| crystal | space group | case | functional | result |
|---|---|---|---|---|
| In₂WO₆(001) surface | #136 | 19.3 Å film | PBE | calculated band gap E_g 1.32 eV |
| BAlP2 | P-4m2 | Hg substituting for Al, 1 in 8 | PBEsol | a 3.446 Å; c 5.308 Å; average distance from the dopant site to its 4 nearest neighbors 2.444 Å; volume change per atom 0.468 % |